At the HSE06 on r2SCAN geometries level, an O atom (bonded to 4 Zn; 3.16 Å from the defect) at interstitial H (charge -1; as H on metal; nearest metals Zn at 1.6 Å, Zn at 1.7 Å, Zn at 2.4 Å, Zn at 2.4 Å and Zn at 3.0 Å) in amorphous Ga-Zn oxide (Ga:Zn = 1:5) (remark: such values missed their lab check; a learned potential made the glass; usually not the lowest form at this charge) shows an electric quadrupole coupling constant C_Q of the O-17 nucleus of 2.77 MHz.
According to r2SCAN ΔSCF on r2SCAN+rVV10 geometries, a C atom (in C10H14InO4; bonded to H and 2 C; one of 2 alike) of the adsorbed product of the step O-H* + In(acac)3 → O-In(acac)2* + Hacac on hydroxylated wurtzite ZnO(0001) surface with 5.6 OH per nm² in bridge sites (surface coverage 0.92 nm⁻²) (remark: not checked against measurements; the slab has an unscreened polarization field; the product may have lower forms) has a core-level C 1s binding-energy shift (relative to C bonded to H and 2 C in gaseous In(acac)3) of -1.49 eV, an initial-state part of the C 1s shift (relative to C bonded to H and 2 C in gaseous In(acac)3) of -0.55 eV and a final-state (screening) part of the C 1s shift (relative to C bonded to H and 2 C in gaseous In(acac)3) of -0.94 eV.
According to DFT-HSE06, a mercury atom occupying a gallium lattice site in monoclinic Ga2O3 (charge +1, spin 1, on the Ga site with 6 O at a mean 2.00 Å, about Cs symmetry, nucleus: Ga with 6 O at 1.92 to 2.08 Å, 3.14 Å from the atom with the most spin, mean of 2 alike) has a ⁶⁹Ga quadrupole coupling constant of 5.65 MHz, a quadrupolar asymmetry parameter ηQ of 0.13, an atomic spin population (Voronoi partitioning) of -0.004 electrons, a net s-electron spin within the atom's projector augmented-wave sphere of -0.003 electrons, a p-orbital spin population in the atom's PAW sphere of -0.003 electrons and a d-projected spin magnetization within the atom's PAW sphere of 0.001 electrons.
According to DFT-r2SCAN, a beryllium atom occupying a titanium lattice site in cubic TiN (No. 225) has a partial charge on beryllium from Bader analysis of 1.74 e, a magnetic moment on the Be atom of 0 μ_B, a trace of the relaxation volume tensor of -2.7 Å^3 and a nearest Be–N separation of 1.76 Å.
At the RPBE//rev-vdW-DF2 level, SiF/Ti5Si3(0001), Si/Ti-terminated surface (surface cell area 1.44 nm²) (remark: not checked against measurements) shows a coverage-dependent average formation energy per adsorbate, θ = 9.7 nm⁻², relative to HF, SiH4 and H2 in the gas phase of -1.02 eV, a coverage-dependent average formation energy per adsorbate, θ = 12.5 nm⁻², relative to HF, SiH4 and H2 in the gas phase of -0.86 eV, a coverage-dependent average formation energy per adsorbate, θ = 13.2 nm⁻², relative to HF, SiH4 and H2 in the gas phase of -0.80 eV and a coverage-dependent average formation energy per adsorbate, θ = 14.6 nm⁻², relative to HF, SiH4 and H2 in the gas phase of -0.70 eV.
At the PBEsol (partly with r2SCAN force constants) + T-matrix and Boltzmann transport level, an arsenic atom occupying a silicon lattice site in β-Si3N4 (q = -3, As relaxed into a vacancy–As_i-like complex, phonon–electron scattering omitted, n_def = 1 × 10^20 cm^-3, directional avg.) (remark: the same calculation in r2SCAN missed its lab check on dopants that give free carriers; this method makes the pure crystal's conductivity far too high) shows a κL (300 K, defect mass perturbation only) of 100 W m-1 K-1.
According to transition-state theory with Eckart tunneling on PW6B95-D3(BJ)//ωB97X-D3(BJ), the gas-phase reaction Ta(CH3)3ClF + HF → Ta(CH3)3F2 + HCl (remark: the same calculation in ωB97M-V missed its lab check on rates) has a log10 k_HPL at 100 °C (k in cm³/molecule/s) of -17.3, a log10 k_HPL at 200 °C (k in cm³/molecule/s) of -16.5, a log10 k_HPL at 300 °C (k in cm³/molecule/s) of -15.9 and a log10 k_HPL at 400 °C (k in cm³/molecule/s) of -15.5.
According to transition-state theory on PBEsol, an isolated In adatom at the A-type step (square microfacet) of Hf(0001) (remark: the same calculation in r2SCAN+rVV10 missed its lab check on barriers) has a jump rate per path over the step edge to the lower terrace at 25 °C of 0.065 s⁻¹, a jump rate per path over the step edge to the lower terrace at 100 °C of 33 s⁻¹, a jump rate per path over the step edge to the lower terrace at 250 °C of 40000 s⁻¹ and a jump rate per path over the step edge to the lower terrace at 400 °C of 2e+06 s⁻¹.
According to ωB97M-V//ωB97X-D3(BJ), the gas-phase ligand exchange AlH(CH3)2 + SiF4 → AlH(CH3)F + SiF3CH3 (remark: not checked against measurements) has a ΔH_rxn at 298 K of -69.3 kJ mol⁻¹, a free enthalpy of reaction ΔrG at 100 °C and 1 bar of -72.2 kJ mol⁻¹, a free enthalpy of reaction ΔrG at 200 °C and 1 bar of -73.4 kJ mol⁻¹, a free enthalpy of reaction ΔrG at 300 °C and 1 bar of -74.5 kJ mol⁻¹ and a free enthalpy of reaction ΔrG at 400 °C and 1 bar of -75.8 kJ mol⁻¹.
According to r2SCAN+rVV10, the reaction C-C + HBr → C-Br + H-C of one molecule with one C-C bond in hydrogenated a-C containing 36 atom % H (C96H54 supercell) (at one 1.58 Å bond picked for a low transition state, with the attacked C bonded to 4 C, and the leaving C to 1 H and 2 C at angles of 110° and 125° to the bond) (remark: barely checked against measurements; the glass is a bond-switching model; probably about 0.2 eV too low, to judge by coupled cluster on molecules; a higher saddle may lie on the way) has an energy of the transition state with respect to the separated reactants (free molecule and glass) of 0.28 eV.
At the r2SCAN ΔSCF on r2SCAN+rVV10 geometries level, a C atom (in C2H5S; bonded to 2 H, C and S) of reacted EtSH (split into C2H5S (on Hf) and H (on O)) on pristine surface of amorphous HfO2 (surface coverage 0.84 nm⁻²) (remark: its lab check passed, but had no case like this; one small patch, and a learned potential made the glass; other products may be lower) shows a BE(C 1s) relative to E_vac of the surface prior to adsorption (single-line experimental calibration) of 289.84 eV.
According to harmonic transition-state theory on r2SCAN+rVV10//rev-vdW-DF2, the reaction MoCp2Cl2* → MoCpCl2* + (Cp)* on Mo(110) precovered with 3.4 C2H5 per nm² (surface cell area 1.75 nm²) (remark: the same calculation in rev-vdW-DF2 missed its lab check on clean surfaces' barriers; any barrier to entering the layer is left out; only an estimate, as no saddle converged; may be too fast, as any rise to the separated fragments isn't counted) has a log10(sr) at 300 °C, with sr the reactive sticking coefficient without blocking by the layer of 0.0.
At the DFT-HSE06 level, interstitial O near the interface of amorphous Al2O3 on amorphous In3GaZn2O8 (1.3 Å into the amorphous Al2O3 from interface 1, bonded to 2 O at charge +2, bonded to 3 Al at charge -2, Fermi level at the VBM of amorphous In3GaZn2O8, against O2 molecules) (remark: one site in one model; includes a wider rearrangement of the stack; not converged with the cell's size; its depth differs with its charge; not checked against measurements) shows an E^f (q = +2) of 0.16 eV.
At the DFT-PBEsol level, perovskite CaTiO3 with 1 In for Ti and 1 F for O in 8 formula units (lowest arrangement found, stress-free, space group P1) (remark: not checked against measurements) shows a lowest zone-center optical phonon frequency of the 40-atom cell without LO-TO splitting of 80 cm^-1 and a maximum zone-center optical frequency ω_max for the 40-atom cell excluding LO-TO splitting of 805 cm^-1.
According to DFT-r2SCAN, a Ga atom (bonded to 4 O; 2.82 Å from the defect) at interstitial H (charge -1; as a hydroxyl; nearest metals Ga at 2.3 Å, Zn at 2.4 Å, Zn at 2.7 Å, In at 2.8 Å and Ga at 2.8 Å) in amorphous multicomponent oxide with In, Ga and Zn cations in a mole ratio of 1:3:2 (remark: not checked against measurements; a learned potential made the glass; metals trap two of the electrons, and in HSE06 such forms are almost never as stable as charge +1; includes a lasting rearrangement of the glass; without the cell's charged background, about 0.2 eV higher per unit of positive charge; with the core hole its sign may differ) has a Ga 1s binding energy shift without final-state effects, relative to the Ga average in the defect-free film of 0.19 eV and a change in the atom's initial-state Ga 1s binding energy on introducing the defect of 0.23 eV.
According to rev-vdW-DF2, the reaction Ir(C2H4)2(acac)* → Ir(C2H4)(acac)* + C2H4* on Ir(211) precovered with 2.2 Si per nm² (1.82 nm² cell, acac: acetylacetonate) (remark: this method missed its lab check on clean surfaces' barriers; only an estimate, as no saddle converged; the clean surface's value is doubtful; it binds differently on the clean surface) has a ΔETS relative to the clean surface (gas-phase reference for both) of -0.04 eV.
According to DFT-r2SCAN, W on Zr's site in monoclinic ZrO2 (P21/c) (remark: this charge state isn't settled) has a minimum W–O interatomic distance in charge state -3 of 2.03 Å, an off-centre displacement of the W atom at charge -3 of 0.65 Å, a minimum W–O interatomic distance in charge state -4 of 2.10 Å and an off-centre displacement of the W atom at charge -4 of 0.67 Å.
At the LAK on r2SCAN geometries level, an O atom (bonded to 4 In; 3.95 Å from the defect) at an O vacancy holding one H (charge +1; as H on metal; the missing O was bonded to 3 In; nearest metals In at 1.9 Å, In at 2.0 Å, In at 2.1 Å, In at 3.6 Å and In at 3.7 Å) in amorphous In-Zn mixed oxide with a molar In-to-Zn ratio of 5:1 (remark: such values missed their lab check; a learned potential made the glass; the sign means little, as η is near 1) shows an electric quadrupole coupling constant C_Q of the O-17 nucleus of -1.86 MHz.
According to ωB97X-D3(BJ), the gas-phase ligand exchange Ir(acac)3 + AlH3 → IrH(acac)2 + AlH2(acac) (acac: acetylacetonate) has a r(Ir–H) for the bond formed in the first product of 1.53 Å, an Ir–H Mayer bond order in the first product (new bond) of 1.00, a net atomic charge of Ir in the first product by Hirshfeld partitioning of 0.27 e, a r(Al–O) for the bond formed in the second product of 1.84 Å, a MBO of the newly formed Al–O bond in product 2 of 1.38 and a net charge on Al in the second product from Hirshfeld population analysis of 0.41 e.
According to ωB97M-V//PBE0-D3(BJ), the gas-phase reaction Ru(CO)4(py) → Ru(CO)4 + pyridine (py: pyridine) (remark: this method missed its lab check) has a ΔG (500 K, 1 bar) of 18 kJ mol⁻¹.
According to RPBE, a single oxygen atom on the (110) face of vanadium (remark: not checked against measurements; the slab's magnetism may be an artefact) has an adsorption energy relative to the free atom (negative = bound) of -7.710 eV.
At the HSE06 on r2SCAN geometries level, a Ga atom (bonded to 5 O at 1.85 to 2.05 Å) in amorphous multicomponent oxide with In, Ga and Zn cations in a mole ratio of 1:2:1 (undefected host, quenched structure no. 5) (remark: such values missed their lab check; a learned potential made the glass) shows a ⁷¹Ga NMR quadrupolar coupling parameter C_Q of -22.3 MHz.
According to HSE06 on r2SCAN geometries, P-site O at the 90° In-core Shockley partial in cubic InP (No. 216) (Burgers vector 1/6⟨112⟩, line along ⟨110⟩, glide plane (111), core structure: glide set, with the double-period reconstruction, one defect per 16.7 Å of line) (remark: the same calculation in r2SCAN missed its lab check in Si; includes the potential of a charged line, which depends on the cell) has a defect–dislocation binding energy at EF = EV + 0.82 eV, positive for attraction of 1.02 eV and a defect–dislocation binding energy at EF = EV + 1.35 eV, positive for attraction of 0.81 eV.
At the DFT-r2SCAN level, an O atom (bonded to 1 Ga and 3 Zn at 1.84 to 2.09 Å) (the lower in coupling of 2 such) in amorphous Ga-Zn mixed oxide with a molar Ga-to-Zn ratio of 1:2 (undefected host, quenched structure no. 3) (remark: such values missed their lab check; a learned potential made the glass; the sign means little, as η is near 1) shows an electric quadrupole coupling constant C_Q of the O-17 nucleus of 2.14 MHz and a ηQ of 0.91.
According to ωB97M-V//ωB97X-D3(BJ), the gas-phase ligand-exchange reaction CuI + SiCl4 → CuCl + SiCl3I (remark: not checked against measurements; the saddle lies below the separated products) has an enthalpy of activation at 298 K (singlet pathway, from separated reactants) of 58.5 kJ mol⁻¹.
At the rev-vdW-DF2 level, the reaction Al(N(CH3)2)(dmap)* → Al(dmap)* + N(CH3)2* on Al/Cu-terminated η2-CuAl(001) (axes b < c < a) (dmap: 1-dimethylamino-2-propoxide) (remark: this method puts whole depositions too far uphill) shows a ΔEr (each adsorbed species calculated separately) of 0.36 eV.
According to r2SCAN-D4//ωB97X-D3(BJ), the prereaction complex for the ligand exchange ScBr3(g) + Ga(CH3)3(g) → Sc(CH3)Br2(g) + Ga(CH3)2Br(g) (spin multiplicity 1) (remark: not checked against measurements) has an enthalpy minus the summed enthalpies of the isolated reactants, all at 298 K of -82.8 kJ mol⁻¹.
According to G0W0@ωB97X-D3(BJ)//ωB97X-D3(BJ), gaseous MoO2Cl2(NMe3) (name: dichlorodioxo(trimethylamine)molybdenum) (remark: not checked against measurements) has a binding energy of occupied level 13, counted from the highest, with levels of like energy grouped of 14.9 eV, a binding energy of occupied level 14, counted from the highest, with levels of like energy grouped of 15.0 eV, a binding energy of occupied level 15, counted from the highest, with levels of like energy grouped of 17.1 eV, a binding energy of occupied level 16, counted from the highest, with levels of like energy grouped of 17.6 eV, a binding energy of occupied level 17, counted from the highest, with levels of like energy grouped of 21.0 eV and a binding energy of occupied level 18, counted from the highest, with levels of like energy grouped of 23.9 eV.
At the B2GP-PLYP-D3(BJ)//ωB97X-D3(BJ) level, the gas-phase ion-pair formation e⁻ + As(iPr)3 → As(iPr)2⁻ + iPr⁺ + e⁻ (remark: not checked against measurements) shows an Eth (thermochemical, 0 K) of 8.84 eV.
According to transition-state theory on r2SCAN+rVV10, the reaction NH3(g) + CH3* → NH2* + CH4(g) (exchange with a surface group; the molecule's H atom bonds to the surface group's C atom, and the rest of the molecule stays on the surface) at a surface In atom next to N on otherwise clean GaN(10-10) (a neighbouring N bears H, 1.32 nm² cell) (remark: not checked against measurements) has a base-10 logarithm of the per-site rate (s⁻¹, per free site) of barrier crossing from the gas at 1 Torr and 700 °C of 1.8, a base-10 logarithm of the per-site rate (s⁻¹, per free site) of barrier crossing from the gas at 1 Torr and 900 °C of 1.8, a base-10 logarithm of the per-site rate (s⁻¹, per free site) of barrier crossing from the gas at 1 Torr and 1100 °C of 1.8, a log10 of the surface reaction rate constant in s⁻¹, starting from the adsorbed state, at 700 °C of 5.5, a log10 of the surface reaction rate constant in s⁻¹, starting from the adsorbed state, at 900 °C of 6.8 and a log10 of the surface reaction rate constant in s⁻¹, starting from the adsorbed state, at 1100 °C of 7.7.
According to DFT-r2SCAN, an O atom (bonded to 2 Ga and 1 Zn; 3.14 Å from the defect) at an O vacancy (charge 0; the missing O was bonded to 3 Ga; nearest metals Ga at 1.5 Å, Ga at 1.9 Å, Ga at 2.2 Å, Ga at 3.1 Å and Zn at 3.4 Å) in amorphous Ga-Zn mixed oxide with a molar Ga-to-Zn ratio of 2:1 (remark: not checked against measurements; a learned potential made the glass; includes a lasting rearrangement of the glass; with the core hole its sign may differ) has an O 1s binding energy shift without final-state effects, relative to the O average in the defect-free film of 0.23 eV and a change in the atom's initial-state O 1s binding energy on introducing the defect of 0.02 eV.
At the rev-vdW-DF2 level, the reaction Sc(Me-amd)3* → Sc(CH3NC(CH3)NCH2)(Me-amd)2* + H* on Al/Sc-terminated Al3Sc(111) precovered with 3.4 C2H5 per nm² (2.03 nm² cell, Me-amd: N,N'-dimethylacetamidinate) (remark: this method missed its lab check on clean surfaces' barriers) shows an activation barrier relative to the adsorbed reactant of 1.03 eV, a transition-state energy referenced to the vapour-phase reactant of -0.38 eV and a ΔETS relative to the clean surface (gas-phase reference for both) of 1.31 eV.